Calculated properties

a cubic TbHg(110)/monoclinic Cu2SiS3(010) junction was studied in r2SCAN+rVV10 (remark: this method failed a lab check: work of separation), where its W_sep equals 1.88 J/m2.

Within r2SCAN, BaSi4O9 [P-6c2] is found to have a computed energy band gap of 5.04 eV.

Within r2SCAN+rVV10, the TiN(001)–rock salt-structured HfC(001) interface is found to have a W_sep of 1.44 J/m2, a work of adhesion Wad (at most 2γ_metal) of 1.44 J/m2, an equilibrium contact angle of 101 ° and a vertical distance across the interface of 2.51 Å.

Within r2SCAN+rVV10 with HSE06 band edges, P42/mnm MnF2(110) on P42/mnm FeF2(110) is found to have a valence band offset (film relative to the substrate) of -1.79 eV and a conduction band offset (film relative to the substrate) of -0.680 eV.

Within r2SCAN+rVV10, a tetragonal TiSb2(112)/bcc Cr(111) junction is found to have a W_sep of 2.88 J/m2, a minimum interfacial distance of 2.52 Å and a contact potential difference of 0.681 eV.

amorphous Si0.7Hf0.3O2 on 4H-SiC was studied in r2SCAN with hybrid band edges (remark: a learned potential made the glass), where its valence band offset (semiconductor relative to the insulator) equals 3.17 eV.

I4/mmm In(101) on Pnma NiSi(111), fit 2 was studied in r2SCAN+rVV10, where its W_sep equals 2.29 J/m2, its minimum interfacial distance equals 2.60 Å and its contact potential difference equals -0.516 eV.

a cubic SrS(100)/tetragonal GeO2(100) junction, fit 3 was studied in r2SCAN+rVV10, where its W_sep equals 0.357 J/m2, its minimum interfacial distance equals 3.03 Å and its dipole-induced potential shift at the interface equals -0.877 eV.

Im-3m Fe(110) on I-42d CuInTe2(110), fit 2 was studied in r2SCAN+rVV10 with HSE06 band edges (remark: this method failed a lab check: a barrier's change between two metals on one substrate), where its Schottky barrier height for electrons equals 0.347 eV and its Schottky barrier height for holes equals 0.485 eV.

Within r2SCAN+rVV10, a cubic Ba2MgWO6(100)/cubic Ge(100) junction is found to have a W_sep of 1.33 J/m2, a minimum interfacial distance of 1.85 Å and a dipole-induced potential shift at the interface of -3.08 eV.

AuBe5-type ZrNi5 was studied in r2SCAN, where its volume per atom equals 12.2 Å³/atom.

Within r2SCAN+rVV10, Ni2CrS4 [Imma] is found to have a density of 4.50 g/cc, a formation energy with respect to competing phases of 20 meV atom⁻¹, a cohesive energy of the solid of 4.38 eV atom⁻¹ and a DOS(EF) of 0.36 per eV per atom.